DFT results

diamond-cubic Ge (Fd-3m), B on Ge's site next to S on Ge's site, at the measured lattice, charge 0, spin 1/2, about Cs symmetry, nucleus: Ge with 4 Ge at 2.45 Å, 6.12 Å from the atom with the most spin, mean of 2 alike by DD-PBE0 on HSE06 geometries (remark: the isotropic part lacks core polarization) => isotropic ⁷³Ge hyperfine constant -12.5 MHz, ⁷³Ge anisotropic hf coupling A_aniso (A∥ = A_iso + 2A_aniso) -1.04 MHz